Computed values

Compound & Case & Method & Remark & Trap level E$_t$(+1/0) above E$_V$ of monoclinic HfO$_2$ [eV] \\
\hline
Ge on Hf's site near the interface of monoclinic HfO2(001) on amorphous SiO2 & site bonded to 7 O atoms, 0.5 Å on the monoclinic HfO$_2$ side of interface 2 & TASK & one site in one model; one charge is only metastable; includes a wider rearrangement of the stack; the same calculation in HSE06 missed its lab check & -0.04 \\